DFT results

* Au2CuSb [P4/mmm, #123]: SCAN DOS near E_F (about ±0.2 eV) 0.328 states/eV per atom, average Fermi velocity 8.078 10⁵ m/s
* Pb5Se3Te2 [C2/m], at 1.5 GPa: mBEEF volume 30.4 Å3/atom
* W2B3 [Imm2, #44], +0.5% isotropic strain within the (100) plane: SevenNet-0 (machine-learned potential) volume 10.0 Å3/atom
* Pd6CuAu [P2/m]: DFT-PBEsol volume 14.5 Å3/atom
* Cu4Al3 [C2/m, #12]: DFT-PBEsol volume 12.8 Å3/atom
* TaCo3 [Pmmn, #59]: PBEsol+DMFT max. long-lived d moment (PM state) 0.434 Bohr magnetons, instantaneous d-shell moment (maximum over sites) 1.502 Bohr magnetons, mass enhancement m*/m 1.663
* Ti6MgS2 [P-62m]: DFT (LDA) DOS near E_F (about ±0.2 eV) 0.638 states/eV per atom
* In2Ga2SbTe3 [Imm2], on the lattice of Al2In2SbTe3: DFT-HSE06 computed band gap E_g 0.00 eV